1. Bi6TeSe5 (space group P3m1): SevenNet-l3i5 (machine-learned potential) (remark: doubtful: it includes the strain energy of another functional's geometry) enthalpy of formation -0.28 eV atom⁻¹
2. TiVSi4 (space group Amm2): LAK (remark: doubtful: it includes the strain energy of another functional's geometry) enthalpy of formation -0.30 eV atom⁻¹
3. Cu2YKO4 (space group Amm2): SevenNet-0 (machine-learned potential) enthalpy of formation -1.53 eV atom⁻¹
4. In6P5As (space group Pmm2): PBE enthalpy of formation -0.23 eV atom⁻¹
5. VScO2Se2 (space group P-6m2): LDA (remark: doubtful: it includes the strain energy of another functional's geometry) enthalpy of formation -1.43 eV atom⁻¹
6. hafnium germanate (HfGeO4) (space group Pnc2): LAK (remark: doubtful: it includes the strain energy of another functional's geometry) enthalpy of formation -2.87 eV atom⁻¹
7. NbTa3C4 (space group P-6m2): MACE-MPA-0 (machine-learned potential) enthalpy of formation -0.46 eV atom⁻¹
8. NbTiN2 (space group P321): PBE (remark: doubtful: it includes the strain energy of another functional's geometry) enthalpy of formation -1.48 eV atom⁻¹
9. In2NP (space group R3m): PBE enthalpy of formation 0.10 eV atom⁻¹
10. Li6CS (space group P-6m2): SevenNet-l3i5 (machine-learned potential) enthalpy of formation -0.34 eV atom⁻¹
11. SnInNb6 (space group Pm-3): MACE-MPA-0 (machine-learned potential) enthalpy of formation -0.10 eV atom⁻¹
12. Y2ScAlO6 (space group P4/mmm): PBEsol (remark: doubtful: it includes the strain energy of another functional's geometry) enthalpy of formation -3.18 eV atom⁻¹